{"compound": "Cd2ZnS3", "space_group": "Imm2, no. 44", "system": "neutral Zn vacancy, 30-atom cell, chemical potentials of the pure elements", "method": "DFT-r2SCAN", "E_f [eV]": 4.74}
{"compound": "Pb3S2Se", "space_group": "P-1, no. 2", "system": "neutral Se on the Pb site (next to 5 S and 1 Se), 36-atom cell, chemical potentials of the pure elements", "method": "DFT-r2SCAN", "E_f [eV]": 2.90}
{"compound": "In5AlN6", "space_group": "P3m1, no. 156", "system": "neutral Al self-interstitial, 36-atom cell, chemical potentials of the pure elements", "method": "PBE+D3(BJ)", "remark": "doubtful: it includes the strain energy of another functional's geometry", "E_f [eV]": 2.69}
{"compound": "W2MoSi6", "space_group": "C222, no. 21", "system": "neutral Si vacancy (next to 3 Mo, 5 Si and 2 W), 36-atom cell, chemical potentials of the pure elements", "method": "DFT-PBE", "remark": "doubtful: it includes the strain energy of another functional's geometry", "E_f [eV]": 0.96}